Computed values

According to DFT-r2SCAN, cubic NiInCr4Se8 in F-43m, #216 (at 300 K) has a median phonon MFP for thermal transport of 95 nm, a median velocity of the phonons responsible for heat conduction of 2.2 km/s and a median phonon scattering time for heat-carrying modes of 32 ps.

At the r2SCAN+U level, tetragonal ZnNi2O4 in I4_1/a, #88 (at 300 K) shows a frequency below which phonons contribute 50% of κ_L in 100 nm grains of 104 cm^-1 and a frequency below which phonons contribute 90% of κ_L in 100 nm grains of 266 cm^-1.

According to DFT-r2SCAN, trigonal cesium hexafluoroiridate(IV) in P-3m1, #164 has a highest lattice vibrational frequency of 592 cm^-1, an average phonon frequency ⟨ω⟩ of 216 cm^-1, a first-moment Debye temperature of 414 K, a largest frequency gap in the phonon band structure of 130 cm^-1, a vibrational energy at 0 K of 40.1 meV atom⁻¹ and a specific heat c_v at 298 K of 0.346 J g⁻¹ K⁻¹.

At the DFT-r2SCAN level, L10 manganese aluminum shows a per cent change in a-axis length for a unit-cell volume change of 1 per cent of 0.24 and a relative change in cell parameter c (%) for a relative volume change of 1% of 0.52.